Calculated properties

We ran r²SCAN+rVV10 on the neutral lithium interstitial in rhombohedral Zn5CdS6 (R3) (24-atom host supercell, chemical potentials taken from the elemental phases) and found that its energy of formation is 1.14 eV.

When neutral antisite titanium on the palladium sublattice in tetragonal BiGaPd2Ti2 (I-42d) (24-atom host supercell, chemical potentials taken from the elemental phases) is calculated with r²SCAN+D3(BJ), the energy of formation is 2.96 eV.

We ran PET-OMat-S (machine-learned potential) on neutral antisite nickel on the aluminum sublattice in tetragonal Al4Cu2Ni (I4/mmm) (28-atom host supercell, chemical potentials taken from the elemental phases) and found that its energy of formation is 0.02 eV.

We ran HSE06 on a neutral vacancy on the lead sublattice (site 1 of 3) in alamosite (lead metasilicate) (60-atom host supercell, chemical potentials taken from the elemental phases) (remark: doubtful: it includes the strain energy of another functional's geometry) and found that its energy of formation is 4.88 eV.

We ran BEEF-vdW on a neutral vacancy on the platinum sublattice (next to 1 As, 7 Cu and 4 Pt) in orthorhombic Cu5Pt6As (Immm) (36-atom host supercell, chemical potentials taken from the elemental phases) (remark: doubtful: it includes the strain energy of another functional's geometry) and found that its energy of formation is 0.94 eV.

When a neutral vacancy on the platinum sublattice (next to 8 Pt and 4 W) in tetragonal AgPt6W (P4/mmm) (32-atom host supercell, chemical potentials taken from the elemental phases) is calculated with MS-B86bl, the energy of formation is 1.56 eV.

When a neutral vacancy on the oxygen sublattice in rhombohedral AuBa2O2Cl (R-3m) (42-atom host supercell, chemical potentials taken from the elemental phases) is calculated with r²SCAN+D3(BJ), the energy of formation is 3.75 eV.

We ran LDA on a neutral vacancy on the sulfur sublattice (site 3 of 4) in monoclinic ordered Mg0.4Zn0.6S0.8Se0.2 (Cm) (30-atom host supercell, chemical potentials taken from the elemental phases) (remark: doubtful: it includes the strain energy of another functional's geometry) and found that its energy of formation is 4.43 eV.